Task: estimate the r2SCAN+rVV10 result for MoW2S4Se2 (space group P-3m1).
Answer: cell parameter a 3.253 angstrom, c lattice constant 18.57 angstrom, mass per unit volume 7.315 g/cc and average nearest-neighbor distance 2.447 angstrom

Task: estimate the HSE06 result for Cd3Zn2Te4Se (space group Cm) (at 3 GPa).
Answer: cell parameter a 14.44 angstrom, cell length b 4.357 angstrom, c lattice constant 10.77 angstrom, mass per unit volume 5.951 g/cc, average nearest-neighbor distance 2.617 angstrom and shortest Zn–neighbor distance in the first coordination shell 2.444 angstrom

Task: estimate the r2SCAN result for Pt (space group R-3m) (+2% biaxial strain in the (0001) plane).
Answer: cell parameter a 2.803 angstrom, c lattice constant 20.60 angstrom, mass per unit volume 20.81 g/cc, average nearest-neighbor distance 2.793 angstrom, shortest Pt–neighbor distance in the first coordination shell 2.793 angstrom and maximum distance from Pt to its first-shell neighbors 2.823 angstrom
Experiment gives unstrained Pt (native platinum, Fm-3m) a density of 21.45 g/cm³.

Task: estimate the PBEsol result for SiC (space group P3m1).
Answer: cell parameter a 3.079 angstrom, c lattice constant 12.59 angstrom, mass per unit volume 3.221 g/cc, average nearest-neighbor distance 1.885 angstrom, shortest Si–neighbor distance in the first coordination shell 1.884 angstrom and maximum distance from Si to its first-shell neighbors 1.894 angstrom
In experiments on SiC (6H, P63mc), the density is 3.21 g/cm³.

Q: What does r2SCAN give for Cs2KRbTe6 (space group Cm)?
A: The cell parameter a is 11.71 angstrom, the cell length b is 8.757 angstrom, the c lattice constant is 8.530 angstrom, the mass per unit volume is 4.391 g/cc, the average nearest-neighbor distance is 3.183 angstrom and the interaxial angle β in the conventional cell is 90.04 deg.

Task: estimate the PBEsol result for Mn2SiGe (space group P21) (-0.8% biaxial strain in the (001) plane).
Answer: cell parameter a 4.519 angstrom, cell length b 4.518 angstrom, c lattice constant 4.581 angstrom, mass per unit volume 7.479 g/cc, average nearest-neighbor distance 2.298 angstrom and shortest Ge–neighbor distance in the first coordination shell 2.323 angstrom

Q: What does r2SCAN give for UWN4 (space group P4/mmm) (+0.5% biaxial strain in the (001) plane)?
A: The cell parameter a is 3.614 angstrom, the c lattice constant is 5.052 angstrom, the mass per unit volume is 12.03 g/cc, the average nearest-neighbor distance is 2.180 angstrom, the shortest N–neighbor distance in the first coordination shell is 2.168 angstrom and the maximum distance from N to its first-shell neighbors is 2.656 angstrom.

Q: What does HSE06+D3 give for CBrN (space group P4/nmm) (at 1 GPa)?
A: The cell parameter a is 4.783 angstrom, the c lattice constant is 5.719 angstrom, the mass per unit volume is 2.689 g/cc, the average nearest-neighbor distance is 1.362 angstrom, the shortest C–neighbor distance in the first coordination shell is 1.157 angstrom and the maximum distance from C to its first-shell neighbors is 1.157 angstrom.
In experiments on CBrN (Pmmn) at ambient pressure, the density is 2.015 g/cm³ (293 K).